## Ta2Si (I4/mcm), Ti substituting for Ta, 1 in 16
r²SCAN+D3(BJ) results
substitutional energy: -0.31 eV

## zinc silicate (Zn₂SiO₄) (I4̄2d), Te at the Si position, 1 in every 4 substituted
PET-OMat-S+D3(BJ) (machine-learned potential) results
substitutional energy: 6.66 eV

## W₃MoSe₆Te₂ (Cm), Cl at the Te position, 1 in every 4 substituted
rVV10 results
substitutional energy: -0.37 eV

## CsTlBr2 (R-3m), Cl substituting for Br, 1 in 14
SevenNet-l3i5 (machine-learned potential) results
substitutional energy: -0.21 eV

## Ti₂NbSn (P4₂/mmc), Hf at the Nb position, 1 in every 8 substituted
r²SCAN+SOC results
substitutional energy: -0.01 eV

## Ca₂RuNiGe₂ (P4̄m2), Co at the Ru position, 1 in every 4 substituted
AM05 results
remark: doubtful: it includes the strain energy of another functional's geometry
substitutional energy: 0.18 eV

## BaIrGe3 (I4mm), Si substituting for Ge (4-fold site), 1 in 15
HSE results
substitutional energy: -0.02 eV

## TaW₃Se₆Te₂ (P3m1), P at the Se position (site 6 of 6), 1 in every 18 substituted
rVV10 results
substitutional energy: 0.93 eV

## zirconia (ZrO₂) (P4₂/nmc), Pd at the Zr position, 1 in every 16 substituted
r²SCAN results
substitutional energy: 10.93 eV

## BeCdGeO₄ (I4̄), Bi at the Ge position, 1 in every 5 substituted
SevenNet-0 (machine-learned potential) results
substitutional energy: 3.67 eV

## TiIrGe (P-62c), Pb substituting for Ge, 1 in 12
optB88-vdW results
remark: doubtful: it includes the strain energy of another functional's geometry
substitutional energy: 1.98 eV

## MgCdZn2Se4 (I-42m), Ag substituting for Mg, 1 in 5
r²SCAN+D3(BJ)-ATM results
substitutional energy: 3.51 eV